{"compound": "NpPd2Si2", "space_group": "I4/mmm", "system": "(100) face, film thickness 6.0 Å", "method": "PBEsol", "remark": "not the ground state", "average nearest-neighbor distance ⟨dNN⟩ [Å]": 2.507, "film thickness t from the outermost nuclear positions [Å]": 4.188, "minimum atomic pair distance r_min [Å]": 2.366}